DFT results

1. threefold-coordinated As with a dangling bond, bonded to one As, one Ga and one In, near the interface of Al2O3 on the As-terminated In0.5Ga0.5As(001) surface, 1.3 Å into the In0.5Ga0.5As from interface 1, the upper As-terminated (001) face of In0.5Ga0.5As against Al2O3, total charge 0, reaction: As-H → bare As + H in a nearby bond: HISS + transition-state theory with a kT/h prefactor (remark: one path at one site in one model; the bonds that change differ from those named; a higher saddle may be missing; not checked against measurements) log10(k_forward [s⁻¹]), ZPE included, at 125 °C -3.6, log10(k_forward [s⁻¹]), ZPE included, at 400 °C 3.4, log10 of the ZPE-corrected reverse rate constant in s⁻¹ at 125 °C 3.1, log10 of the ZPE-corrected reverse rate constant in s⁻¹ at 400 °C 7.3
2. p(2×2)-O/Ir(111) (0.25 ML, fcc hollow), C atom (in CH3; bonded to 3 H, and to O of the surface) of reacted SiMe3(NMe2) (split into C4H12NSi (on Ir and O) and CH3 (on O)), 0.98 nm⁻² coverage: PBEsol ΔSCF on r2SCAN+rVV10 geometries (remark: its lab check passed, but had no case like this; other products may be lower) C 1s core-level binding energy (CLBE, Fermi-level reference, aligned to one measured peak) 286.04 eV
3. amorphous mixed oxide of indium, gallium and zinc in the atomic proportions 1:3:6, In atom (bonded to 5 O; 2.57 Å from the defect) at interstitial H (charge +1; as a hydroxyl; nearest metals Ga at 2.4 Å, In at 2.6 Å, In at 2.6 Å, Zn at 2.7 Å and Zn at 2.9 Å): HSE06 on r2SCAN geometries (remark: such values missed their lab check, which had only other elements; a learned potential made the glass) ¹¹⁵In nuclear quadrupole coupling constant (C_Q) 242 MHz
4. amorphous WO3 with 4.1 OH per nm² (a model of tungsten's native oxide), carrying the product of O-H* + Ru(EtCp)2 → O-Ru(EtCp)* + EtCpH, H2 adsorbed, 1.46 nm² surface unit cell, gas-phase pressure of 10 Pa: transition-state theory on HSE06-D3(BJ)//r2SCAN+rVV10 (remark: not checked against measurements; one patch of a glass that a learned potential made) log10 of the equilibrium site occupancy (fraction of sites) by the intact molecule at 250 °C, neglecting reactions -6.7
5. clean Ru(10-10), aniline adsorbed, 0.92 nm² surface unit cell, gas-phase pressure of 10 Pa: transition-state theory on r2SCAN+rVV10 (remark: r2SCAN+rVV10's magnetism here may be an artefact) log10 of the equilibrium site occupancy (fraction of sites) by the intact molecule at 250 °C, neglecting reactions 0.0
6. wurtzite AlN with Hf on 6.25% of the cation sites and compensating vacancies on 2.08% of the cation sites, (0001) film at 0% biaxial strain, one quasi-random Al44Hf3N48 cell: DFT (LDA) (remark: not checked against measurements) static k value perpendicular to the c-axis at fixed strain 8.60, static dielectric constant along c at fixed strain 10.49
7. gaseous Sn(OH)(dmamp), name: (1-dimethylamino-2-methyl-2-propoxo)(hydroxo)tin: binary-encounter-Bethe (BEB) theory on Hartree-Fock orbitals with an ωB97M-V threshold (remark: not checked against measurements) total cross section for ionization by electron impact at 70 eV 24.1 Å², total cross section for ionization by electron impact at 100 eV 23.7 Å², total cross section for ionization by electron impact at 200 eV 19.1 Å², total cross section for ionization by electron impact at 500 eV 11.3 Å², total cross section for ionization by electron impact at 1000 eV 6.88 Å²
8. the gas-phase dissociation GeHMeCl2⁺ → GeHCl2 + CH3⁺: ωB97M-V//ωB97X-D3(BJ) (remark: not checked against measurements) dissociation energy at 0 K 2.54 eV
9. SH/H-terminated Ge(100)-(2×1) (one of each per dimer, all SH on the same side of the dimer row), band of the Ge-H stretch of GeH bonded to three Ge (4 modes per cell), supercell cross-section 1.3 nm²: rev-vdW-DF2 (remark: not checked against measurements) integrated IR absorption intensity per cell, polarised along the surface normal 40 km/mol
10. polar o-phase (Pca21) Hf0.5Zr0.5O2 (001) film with 4 layers of metal ions and vacuum on both sides, P along c, Hf and Zr ordered on alternate planes, 1×2 in-plane supercell, transfer of 1 O²⁻ per 53 Å² from the negative side to the positive side: r2SCAN+rVV10 (remark: not checked against measurements; it may have no barrier to the lower form; only metastable) effective coordination number in cation layer 1, counted from the positively polarized surface 4.9, effective coordination number in cation layer 2, counted from the positively polarized surface 6.6, effective coordination number in cation layer 3, counted from the positively polarized surface 6.5, effective coordination number in cation layer 4, counted from the positively polarized surface 5.1
11. pair of neutral O and Sn atoms in vacuum, classical trajectories on the repulsive branch of the lowest potential curve found, O impinging on stationary Sn, laboratory impact energy: scalar-relativistic r2SCAN (remark: not checked against measurements) nuclear stopping cross-section εn at an incident energy of 113 eV 73.0 eV Å², nuclear stopping cross-section εn at an incident energy of 340 eV 128 eV Å², nuclear stopping cross-section εn at an incident energy of 1135 eV 211 eV Å², nuclear stopping cross-section εn at an incident energy of 3404 eV 288 eV Å²
12. pair of neutral K and Hg atoms in vacuum, vs. Ecm, classical scattering on the repulsive part of V(r), lowest state found: scalar-relativistic ωB97M-V (remark: not checked against measurements) transport cross section at 100 eV 4.68 Å², transport cross section at 300 eV 2.84 Å², transport cross section at 1000 eV 1.55 Å², transport cross section at 3000 eV 0.804 Å²
13. decomposition of CH3N* into CH2N* and H* over Si/Ti-terminated TiSi2(131) in the C54 phase (lattice constants ordered a < b < c): RPBE//rev-vdW-DF2 (remark: not checked against measurements) energy change of the surface reaction, each species adsorbed on its own 0.53 eV
14. clean Cu(111), surface Cu atom (bonded to 9 Cu, and to F of the adsorbate; 0.1 Å above the adsorbate-free surface's top heavy atom; one of 6 alike) beside intact adsorbed IF5, 1.14 nm⁻² coverage: RPBE ΔSCF on r2SCAN+rVV10 geometries (remark: its lab check passed, but had no case like this; partly dissociated, with a bond stretched by over 18%) Cu 2p3/2 core-level binding energy (CLBE, Fermi-level reference, aligned to one measured peak) 932.40 eV, XPS chemical shift of Cu 2p3/2 from the substrate component -0.41 eV
15. the (31-44) twin boundary in hcp Re: RPBE (remark: the same calculation in r2SCAN missed its lab check; may depend on the cell's size) grain boundary energy 1.613 J/m²
16. gas-phase dissociative electron attachment e⁻ + CH2CHO → CH2=C=O + H⁻, parent molecule: vinoxy radical: CCSD(T)//ωB97X-D3(BJ) (remark: not checked against measurements) minimum energy thermochemically required for the reaction at 0 K 0.80 eV